DFT results

BF3 on NH2/H-terminated Si(100)-(2×1), one of each per dimer, with the NH2 groups all on one side of the dimer row (coverage 0.85 per nm², intact) was studied in HSE06-D3//r2SCAN+rVV10 (remark: not checked against measurements), where its E_ad (negative values indicate attraction to the surface) equals -1.35 eV.
Within CCSD(T)//ωB97X-D3(BJ), gaseous Ti(NH2) (name: amidotitanium) (remark: not checked against measurements) is found to have a vertical ionization energy of 6.30 eV, an AIE of 6.29 eV, a vertical first electron affinity of 0.81 eV, an AEA of 0.86 eV and an anion vertical electron detachment energy (VEDE) of 0.86 eV.
Tricarbonyl(trimethylenemethane)ruthenium adsorbed on a full inhibitor layer of butyltrihydroxysilane (bound by Si(nBu)(OH)3 + NH2* → SiC4H11O3* + NH3; 3.4 per nm²) on a-Si3N4 surface bearing 4.3 NH2 groups and 4.3 NH groups per nm² (1.16 nm² cell) was studied in HSE06-D3(BJ)//r2SCAN+rVV10 (remark: not checked against measurements; one patch of a glass that a learned potential made; the slab has a lower form), where its energy of molecular adsorption, with negative values meaning bound equals -0.53 eV.
MoHOF3 adsorbed on Mo(110) was studied in rev-vdW-DF2 (remark: some starts fell apart, so it may be short-lived), where its minimum Mo(ads)-Mo(surf) bond distance equals 2.51 Å, its minimum bond length from adsorbed-species fluorine to surface molybdenum equals 2.12 Å, its minimum bond length from adsorbed-species hydrogen to surface molybdenum equals 1.93 Å, its minimum bond length from adsorbed-species oxygen to surface molybdenum equals 2.07 Å, its length of the longest Mo-F bond within the adsorbed species equals 2.11 Å and its Mo–H bond length in the adsorbate equals 1.85 Å.
Within r2SCAN+rVV10, Hf0.5Zr0.5O2, tetragonal, S.G. P42/nmc, 6.25% of cation sites occupied by Si (clamped to the polar phase's (111) plane at +1% biaxial strain, in its own lowest orientation, one quasi-random Hf15Zr15Si2O64 cell) (remark: not checked against measurements; the tetragonal cell is distorted, and is tetragonal only on average) is found to have an orientationally averaged ε_∞ of 4.78.
Within RPBE//rev-vdW-DF2, CH3CH2CH2* dissociation to CH3CH2CH* + H* over ε-TaN(10-11) with N termination (remark: not checked against measurements) is found to have an energy change of the surface reaction, each species adsorbed on its own of -0.51 eV.
PdIn in Pm-3m, no. 221 (averaged over orientations, single crystal with fully diffuse surfaces) was studied in RPBE + a Boltzmann size-effect model (remark: not checked against measurements; its bulk resistivity comes from a calculation that missed its lab check), where its resistivity of a 5 nm wide square wire at 295 K equals 36.9 μΩ-cm, its resistivity of a 10 nm wide square wire at 295 K equals 27.5 μΩ-cm, its resistivity of a 20 nm wide square wire at 295 K equals 23.0 μΩ-cm and its resistivity of a 50 nm wide square wire at 295 K equals 20.5 μΩ-cm.
interstitial fluorine in amorphous indium zinc oxide (In:Zn = 1:5) (at a site where it rests at charge -1 as a fluoride ion, with F bonded to Zn at 2.07 Å, Zn at 2.10 Å, Zn at 2.31 Å, Fermi level at the conduction band minimum, against ½F2) was studied in HISS (remark: a learned potential made the glass; not checked against measurements; one site in one model), where its energy of formation for charge state -1 equals -3.12 eV.
the gas-phase dissociative electron attachment e⁻ + IrCp(CO)2 → Ir(CO)2 + Cp⁻ was studied in r2SCAN-D4//ωB97X-D3(BJ) (remark: not checked against measurements), where its thermodynamic threshold (T = 0 K) equals 2.39 eV.
Within HSE06 on r2SCAN geometries, an O atom (bonded to 2 Ga; 3.53 Å from the defect) at interstitial H (charge -1; as H on metal; nearest metals Ga at 1.6 Å, Ga at 2.5 Å, Zn at 2.8 Å, Zn at 2.9 Å and Zn at 3.4 Å) in amorphous phase of In-Ga-Zn-O with 1:3:2 cation stoichiometry (remark: such values missed their lab check; a learned potential made the glass; usually not the lowest form at this charge; includes a lasting rearrangement of the glass; the sign means little, as η is near 1) is found to have a ¹⁷O QCC (C_Q) of -5.47 MHz.
Al(CH3)2F adsorbed on Al/Co-terminated CoAl(110) was studied in optB88-vdW//rev-vdW-DF2 (remark: the same calculation in rev-vdW-DF2 missed its lab check on binding energies; some starts fell apart, so it may be short-lived), where its Gibbs free energy change on adsorption (harmonic) at 200 °C and 10 Pa equals -0.01 eV, its Gibbs free energy change on adsorption (harmonic) at 300 °C and 10 Pa equals 0.25 eV and its Gibbs free energy change on adsorption (harmonic) at 400 °C and 10 Pa equals 0.52 eV.
Within scalar-relativistic MP2, a pair of neutral Sn atoms in vacuum (lowest electronic state found, head-on collision, by centre-of-mass energy) (remark: not checked against measurements) is found to have a turning-point distance for a collision energy of 1 eV of 2.027 Å, a turning-point distance for a collision energy of 3 eV of 1.922 Å, a turning-point distance for a collision energy of 10 eV of 1.731 Å, a turning-point distance for a collision energy of 30 eV of 1.501 Å, a turning-point distance for a collision energy of 100 eV of 1.232 Å and a turning-point distance for a collision energy of 300 eV of 0.991 Å.
an unsupported 12-cation-layer (011) slab cleaved from ferroelectric o-HfO2 (Pca21) (polar axis c, bare) was studied in r2SCAN on r2SCAN+rVV10 geometries (remark: not checked against measurements; it may have no barrier to the lower form; only metastable), where its vacuum level step across the film (positive-polarization side minus negative-polarization side) equals -3.03 eV.
A pair made of Zr incorporated on the Si sublattice and an interstitial H atom in alpha-quartz SiO2 (charge 0, spin 1/2, about C1 symmetry) was studied in r2SCAN on HSE06 geometries (remark: this charge is never the stable one), where its integrated spin density summed over all H sites equals 0.03 electrons, its integrated spin density summed over all O sites equals 0.31 electrons, its integrated spin density summed over all Si sites equals 0.09 electrons and its integrated spin density summed over all Zr sites equals 0.57 electrons.
Within scalar-relativistic Hartree-Fock, a two-atom system of uncharged Y and Re in free space (lowest electronic state found, relative to the separate atoms) (remark: not checked against measurements; lacks spin-orbit coupling, which matters here) is found to have a two-body interaction energy at 1.1 Å separation of 143.1 eV, a two-body interaction energy at 1.2 Å separation of 90.28 eV, a two-body interaction energy at 1.3 Å separation of 57.40 eV, a two-body interaction energy at 1.4 Å separation of 36.70 eV, a two-body interaction energy at 1.5 Å separation of 23.74 eV and a two-body interaction energy at 1.6 Å separation of 15.28 eV.
gaseous YCl2(NHMe) (name: dichloro(methylamido)yttrium) was studied in binary-encounter-Bethe (BEB) theory on Hartree-Fock orbitals with an ωB97M-V threshold (remark: not checked against measurements; Hartree-Fock's electronic state may differ from DFT's), where its total electron-impact ionization cross section Q_ion(10 eV) equals 0.139 Å², its total electron-impact ionization cross section Q_ion(12 eV) equals 0.453 Å², its total electron-impact ionization cross section Q_ion(15 eV) equals 2.50 Å², its total electron-impact ionization cross section Q_ion(20 eV) equals 6.21 Å², its total electron-impact ionization cross section Q_ion(30 eV) equals 10.9 Å² and its total electron-impact ionization cross section Q_ion(50 eV) equals 14.8 Å².
Within transition-state theory on optB88-vdW//r2SCAN+rVV10, the reaction [CH3O]* + Ru(dmbd)(CO)3 → [CH3O]Ru(dmbd)(CO)2* + CO (Ru(dmbd)(CO)3 = tricarbonyl(2,3-dimethylbutadiene)ruthenium) at a full inhibitor layer of trimethoxy(propyl)silane (bound by Si(nPr)(OMe)3 → SiC5H13O2* + CH3O*; 1.7 per nm²) on bare TiN(100) surface (1.78 nm² cell, gas at 10 Pa) (remark: not checked against measurements; with estimated vibrations) is found to have a decadic logarithm of the reverse reaction rate constant, k in s⁻¹, at 250 °C of 5.1 and a decadic logarithm of the reaction probability per incident molecule at 250 °C of -23.6.
the gas-phase dissociative ionization e⁻ + MoCp2H2 → MoCpH2⁺ (rearranged) + Cp + 2 e⁻ was studied in PBE0-D3(BJ)//ωB97X-D3(BJ) (remark: not checked against measurements), where its thermodynamic threshold (T = 0 K) equals 11.50 eV.
Within HSE06 on r2SCAN geometries, an O atom (bonded to 1 In, 1 Ga and 1 Zn at 1.84 to 2.16 Å) in amorphous InGaZnO4 (a-InGaZnO4) (defect-free, quenched sample 3) (remark: such values missed their lab check; a learned potential made the glass) is found to have a ¹⁷O QCC (C_Q) of 5.65 MHz.
A free-standing 1.82 nm thick (110) film of NiAl in Pm-3m (9 atomic layers, with 8.6 H atoms/nm² adsorbed in an ordered layer on the top face) was studied in PBEsol on rescaled r2SCAN geometries (remark: this method missed its lab check on elements' work functions), where its average work function of the top and bottom surfaces equals 4.61 eV.
Within RPBE, a single Al atom adsorbed on Cu(100) (remark: the same calculation in r2SCAN+rVV10 missed its lab check on barriers) is found to have a hopping barrier along the easiest diffusion direction of 0.481 eV and an exchange-mechanism migration barrier of the adatom at the surface of 0.579 eV.
the gas-phase reaction HfCpCl3 + Si(OOH)(OSiH3)3 → Hf(OOSi(OSiH3)3)Cl3 + CpH (second reactant: a molecular model of a hydroperoxide; surface modeled: silica) was studied in ωB97X-D3(BJ) (remark: the new group bends back onto the metal, which a surface may not allow), where its entropy of reaction at 298 K and 1 bar equals -52.0 J/(mol K) and its zero-point vibrational energy contribution to the heat of reaction equals -3.1 kJ mol⁻¹.
V_O in a-Ga-Zn-O (Ga:Zn = 2:1) (168-atom sample no. 7) was studied in HISS + transition-state theory with r2SCAN prefactors (remark: a learned potential made the glass; not checked against measurements; the highest saddle's energy is only estimated; corrected for the glass's own relaxation), where its defect diffusivity at 100 °C in charge state +2, as log10(D in cm²/s) equals -30.3, its defect diffusivity at 200 °C in charge state +2, as log10(D in cm²/s) equals -24.2, its defect diffusivity at 300 °C in charge state +2, as log10(D in cm²/s) equals -20.2 and its defect diffusivity at 400 °C in charge state +2, as log10(D in cm²/s) equals -17.4.
5-atom Co cluster on the Ru(0001) surface (lowest form found, unreacted with the surface) was studied in RPBE (remark: the same calculation in r2SCAN+rVV10 missed its lab check), where its energy gain per atom on clustering of isolated adatoms (positive if clustering is favourable) equals 0.33 eV, its single-atom removal energy, referenced to an isolated adatom on the surface equals 0.64 eV, its formation energy per metal atom (reference: bulk metal) equals 0.48 eV, its cohesive energy per atom of the adsorbed cluster, including its bonding to the surface, vs. free atoms (positive = bound) equals 3.87 eV and its splitting energy into 3-atom + 2-atom adsorbed clusters equals 0.79 eV.